We ran r²SCAN on Pr2Co2SiC (Immm) (remark: With all its spins parallel, the crystal lies 18 meV per spin above this order in r2SCAN, which is far less than in the model. So its spins don't follow the model, and none of these values can be relied on) and found that its ⟨μ_spin(Co)⟩ including induced moments is 0.70 Bohr magnetons.

We ran r²SCAN on Na4Ga3Ge3O12I (P-43n) and found that its principal EFG component Vzz at the Na site is 0.53 ×10²¹ V/m², its asymmetry parameter η of the Na EFG tensor is 0.00, its Na quadrupolar coupling magnitude is 1.34 MHz, its highest nuclear quadrupole resonance frequency of sodium is 0.668 MHz, its principal EFG component Vzz at the Ga site is -0.10 ×10²¹ V/m² and its asymmetry parameter η of the Ga EFG tensor is 0.00.

When Y2PdGeSi (C2/m) is calculated with r²SCAN, the total magnetic moment per atom is 0.11 μ_B/atom.

When TlTbS2 (R-3m) is calculated with r2SCAN+rVV10, the shear modulus μ is 30.1 GPa, the E is 76.0 GPa, the lateral contraction ratio ν is 0.26, the crystallographic density Dx is 6.85 g cm⁻³, the bulk modulus is 52.8 GPa and the A^U is 0.62.

We ran r²SCAN on ScZr2Ni4Ge4 (Immm) and found that its interband ε2 at 3 eV is 15 and its interband ε2 at 5 eV is 11.

When Fe2RhBr8 (Cm) is calculated with r2SCAN+U+rVV10, the electron mass 2° off the ab-plane normal is 16 m₀ and the b-axis electron effective mass is 27 m₀.

When Hf4IrGa3 (Pmm2) is calculated with r²SCAN, the calculated Eg is 0.00 eV.

When BaPdSb2 (Cmcm) is calculated with r2SCAN+rVV10, the principal EFG component Vzz at the Ba site is 1.16 ×10²¹ V/m², the asymmetry parameter η of the Ba EFG tensor is 0.09, the Ba quadrupolar coupling magnitude is 6.62 MHz and the highest nuclear quadrupole resonance frequency of barium is 3.31 MHz.